Computed values

PBEsol predicts that Si: the Si(001) surface with 1 Sb, 1 Si and 3 H added, structure bc8753 has an E − E_start of -0.31 eV.